Computed values

rock-salt ScN (1 0 0) [Fm-3m] was studied in RPBE, where its O adsorption energy (RPBE) equals 1.195 eV. Within RPBE, Ba3Ge5 (1 1 1) [Cmcm] is found to have an O adsorption energy (RPBE) of -0.93 eV, a CO adsorption energy using the revised PBE functional of Hammer, Hansen and Nørskov of -0.40 eV and a RPBE adsorption energy difference ΔE_O − ΔE_CO of -0.53 eV. Within RPBE, LuMgCuAs2 (11-20) [P3m1] is found to have an O adsorption energy (RPBE) of -0.605 eV, an OOH adsorption energy using the revised PBE functional of Hammer, Hansen and Nørskov of 1.75 eV and a RPBE adsorption energy difference ΔE_O − ΔE_OOH of -2.36 eV. Fe7Ni2 (01-13) [P-3m1] (slab: large) was studied in RPBE, where its O adsorption energy (RPBE) equals -0.57 eV. The (111) surface of beta-WB [Cmcm] (slab: large) was studied in RPBE, where its O adsorption energy (RPBE) equals -0.595 eV. GdCo2B2C (1 1 2) [I4/mmm] was studied in RPBE, where its O adsorption energy (RPBE) equals -1.146 eV. PdGeS (1 0 0) [Pca21] (slab: large) was studied in RPBE, where its O adsorption energy (RPBE) equals 1.239 eV. Within RPBE, Ti3Ta2MoB4 [Amm2] (remark: −2.89 eV and −2.50 eV on other faces) is found to have an O adsorption energy (RPBE) of -3.051 eV.